At the the study of adsorption in BEEF-vdW (on RPBE's structures) level, HfTi$_2$Ge(010) [#63] shows a BEEF-vdW ensemble spread of the H* binding energy of 0.15 eV.
According to r2SCAN+rVV10, GaSb$_{15}$Br$_{48}$(31$\bar{1}$) [#8] has a surface energy per unit area of 0.16 J/m2.